Hg2SSe [P3m1] (-2.4% biaxial strain parallel to (0001)) was studied in PBEsol+D3(BJ), where its atomic volume equals 26 Å³/atom.

Within PET-OMAD-S (machine-learned potential), InPt2 [Fd-3m] is found to have a lowest zone-centre optic mode frequency (negative when imaginary) of -88.90 cm-1.

CuH12N2O6Sn [P-1] (+1.5% biaxial strain parallel to (100)) was studied in MS2 (remark: doubtful), where its electron effective mass m* equals 3.89 m0.

Within PBEsol, a sheet of Br4HgZn (in the CdZnBr4 lattice) is found to have a theoretical bandgap of 2.1 eV.